Within r2SCAN+rVV10, Gd-substituted m-phase Hf0.75Zr0.25O2 (P21/c) with a Gd cation fraction of 6.25% and a compensating O-vacancy fraction of 1.56% (stress-free, one quasi-random Hf23Zr7Gd2O63 cell) is found to have an effective coordination number around Gd of 6.8, an average length of bonds to Gd of 2.293 Å, an effective coordination number around Hf of 6.6, an average length of bonds to Hf of 2.124 Å, an effective coordination number around Zr of 6.5 and an average length of bonds to Zr of 2.135 Å.